First-principles data

| Formula | Symmetry | Case | Theory | Remark | Result |
|---|---|---|---|---|---|
| NH₂/H-terminated AlN(101̄0) (one NH₂ per surface Al, one H per surface N) | - | reaction N-AlCl2* + NH3 + NH3 → N-AlCl(NH2)* + NH3·HCl (co-reactant's ligand exchange; following N-H* + AlCl3 → N-AlCl2* + HCl; the grafted Al is bonded to one N and two NH2 of the surface), slab area 0.93 nm² per cell | rev-vdW-DF2//r²SCAN+rVV10 | r2SCAN+rVV10 missed its lab check on barriers | activation energy from the adsorbed state 0.82 eV; E(TS) − E(separated reactants) -0.04 eV; ΔE‡_rev (from an intermediate) 0.79 eV |
| 3C-carborundum | F4̄3m, No. 216 | Cu-for-Si substitution, N↑ − N↓ equivalent to 2 μB at q = -1 and 1 μB at q = -2 | HSE06 + one-dimensional multiphonon theory | the spin is unsure; from an extrapolated curve; such values missed their lab check badly, and real capture can be far faster | direct multiphonon electron capture cross-section at room temperature, charge state -1 2.3e-16 cm²; direct multiphonon electron capture cross-section at 150 K, charge state -1 7.5e-17 cm²; direct multiphonon electron capture cross-section at 450 K, charge state -1 3.5e-16 cm²; direct multiphonon electron capture coefficient at room temperature for the defect in charge state -1 4.8e-09 cm³/s; apparent activation energy for thermally activated electron capture, from σn(T) near 300 K, capture at charge -1 0.03 eV |
| TS2 for aqueous Si–O hydrolysis of Si(OH)F₂-OSiH₃ (SiO₂ cluster model) by H2O | - | no further explicit waters, etchant at 1 mol/L, associative path; at this point: Si-O breaks and H transfer | ωB97M-V/SMD//B3LYP-D4 | - | WBI of the Si–O bond to the leaving group 0.42; intrinsic atomic orbital partial charge on the central silicon atom 2.01 e; partial charge on the leaving oxygen from intrinsic atomic orbital analysis -0.96 e |
| a Ga dangling bond (backed by two As and one O) with added SH near the interface of Al2O3 on cation-terminated In0.5Ga0.5As(001) | - | 0.4 Å into the In0.5Ga0.5As from interface 1, the upper cation-terminated (001) face of In0.5Ga0.5As against Al2O3 | HSE | one site in one model; the site was built around H, so may be tight; a lower structure may be missing; not checked against measurements | Eb (positive if bound) relative to an isolated SH radical at fixed charge 0 2.98 eV; Eb(SH) relative to the isolated SH radical, Eb > 0 if bound, EF = EV of In₀.₅Ga₀.₅As 2.13 eV; Eb (>0 bound, free SH radical reference) at midgap EF of In₀.₅Ga₀.₅As 2.39 eV; binding energy (positive if bound) relative to a free SH radical, Fermi level at the CBM of In₀.₅Ga₀.₅As 2.65 eV |
| amorphous Ga-Zn oxide (Ga:Zn = 5:1) | - | O atom (bonded to 2 Ga and 1 Zn at 1.81 to 1.98 Å), defect-free, quenched sample 5 | r²SCAN with semicore states | such values missed their lab check; a learned potential made the glass | ¹⁷O quadrupolar coupling constant C_Q 6.08 MHz |
| zincblende zinc monosulfide | - | interstitial As diffusion, path: the lowest for long-range travel, charge -1 | GGA-PBEsol | a rival form or path lies close; not checked against measurements | minimum eigenvalue of ΔPij = Pij(saddle) − ⟨Pij(ground state)⟩, averaged over orientations, P being the elastic dipole tensor (positive for expansion) -6.4 eV; intermediate principal component of the activation elastic dipole, saddle point minus orientation-averaged ground state (positive if it expands the crystal) -1.6 eV; largest eigenvalue of ΔPij = Pij(saddle) − ⟨Pij(ground state)⟩ averaged over orientations (positive for lattice expansion) 3.2 eV |
| Si₃N₄/Si(001) interface with a nearby nitrogen vacancy | - | a-Si₃N₄ side of interface 1, d = 2.1 Å | r²SCAN | one site in one model; shallow levels aren't counted; a lower state of another sort isn't counted | q(EF = E_VBM), Si 1 e; q at EF = E_CBM of Si 0.00 e |
| gas-phase abstraction Ni(Me-amd)2 + CH3 → Ni(CH3NC(CH2)NCH3)(Me-amd) + CH4 | - | Me-amd: N,N'-dimethylacetamidinate | transition-state theory with Eckart tunneling on PW6B95-D3(BJ)//ωB97X-D3(BJ) | not checked against measurements | log10 of the high-pressure-limit rate constant (cm³ molecule⁻¹ s⁻¹) at 100 °C -17.1; log10 of the high-pressure-limit rate constant (cm³ molecule⁻¹ s⁻¹) at 200 °C -16.4; log10 of the high-pressure-limit rate constant (cm³ molecule⁻¹ s⁻¹) at 300 °C -15.9; log10 of the high-pressure-limit rate constant (cm³ molecule⁻¹ s⁻¹) at 400 °C -15.4 |
| monoclinic zirconium(IV) oxide | P2₁/c, No. 14 | defect pair of an Y-for-Zr substitution and a H interstitial defect, charge -1, spin 1/2, about C1 symmetry, nucleus: Zr with 7 O at 2.14 to 2.26 Å and 1 H at 2.35 Å, with the most spin | HSE | hardly checked against measurements for such a metal; this charge is never the stable one; much of the isotropic part may be the PAW potential's error; the isotropic part is numerically unsure by about 3 MHz; the orbital term is left out, and may be large; the isotropic part lacks core polarization | ⁹¹Zr isotropic hyperfine coupling constant 64.2 MHz |
| gold (Au) | Fm3̄m, No. 225 | Sc_Au at the 1/2⟨110⟩ edge dislocation, b = 1/2⟨110⟩, line direction ⟨112⟩, slip plane (111), defect spacing of 10.0 Å along the line | GGA-PBEsol | - | nearest-neighbor distance of Sc in the bulk 2.87 angstrom; q_Löwdin(Sc), bulk 0.18 e |
| α-Ga2O3 | R-3c | Sr on Ga's site | r²SCAN with HSE06 band edges | a further charge may be stable; this method missed its lab check | max. stable charge state q 3 e; lowest thermodynamically stable charge state -1 e |
| reaction MoCp2Cl2* + BH2* → MoCp2Cl* + BH2Cl* on Mo(110) | - | - | harmonic transition-state theory on rev-vdW-DF2 | this method missed its lab check on barriers; an adsorbate's ring lies on the surface, and has nearly left its metal; further bonds break past the saddle | log10 of the reverse rate constant in s⁻¹ at 300 °C, per site at unit coverages -16.0 |
| beta-Si3N4 | P63/m | Fe on Si's site, in its lowest form at each charge | DD-r²SCAN | the supercell may bias an open shell's anisotropy; not checked against measurements | strain derivative of the defect formation energy, dE_f/dε, for biaxial tension in the (001) plane, q = -2, EF at the VBM -227 meV/%; strain sensitivity of the defect formation energy under [100] uniaxial tensile stress, signed minimum over orientations (q = -2, Fermi level at VBM) -102 meV/%; max ∂E_form/∂ε for [100] uniaxial stress, tension positive, maximum taken over orientations, charge state q = -2, εF = VBM -31 meV/% |
| m-hafnium(IV) oxide | - | defect pair of a Nb-for-Hf substitution and an O-site vacancy, charge -2, spin 1/2, on the O site with 4 Hf at a mean 2.20 Å, about C1 symmetry, nucleus: Hf with 6 O at 2.01 to 2.31 Å, 3.1 Å from the atom with the most spin | r²SCAN on HSE06 geometries | hardly checked against measurements for such a metal; the isotropic part lacks core polarization | ¹⁷⁷Hf Fermi contact hyperfine interaction -18.9 MHz; ¹⁷⁷Hf dipolar HFC A_dip (A∥ = A_iso + 2A_dip) 0.59 MHz |
| boron monophosphide (BP) | F4̄3m, No. 216 | Ge substituting for P at the B core of a 30° Shockley partial, Burgers vector 1/6⟨112⟩, line along ⟨110⟩, glide plane (111), core structure: glide set, with its core atoms paired along the line, one defect per 12.8 Å of line | HSE06 on r²SCAN geometries | the same calculation in r2SCAN missed its lab check in Si; includes the potential of a charged line, which depends on the cell | defect–dislocation binding energy for q = -1, positive for attraction 0.16 eV |
| gallium monoarsenide (GaAs) | - | Cr-for-Ga substitution, 1×10^20 uncharged defects per cm³, each with 3 unpaired electrons | r²SCAN + T-matrix and Boltzmann transport | this method missed its lab check; leaves out scattering by the defect's spin or reorientation; rough, as its electronic state depends on the k-points | mean phonon scattering rate at 0.5 THz due solely to defect-induced IFC changes 3.4 ns⁻¹; mean phonon scattering rate at 1 THz due solely to defect-induced IFC changes 530 ns⁻¹; mean phonon scattering rate at 1.5 THz due solely to defect-induced IFC changes 66 ns⁻¹; mean phonon scattering rate at 2 THz due solely to defect-induced IFC changes 45 ns⁻¹; mean phonon scattering rate at 3 THz due solely to defect-induced IFC changes 42 ns⁻¹; mean phonon scattering rate at 4 THz due solely to defect-induced IFC changes 6.7 ns⁻¹ |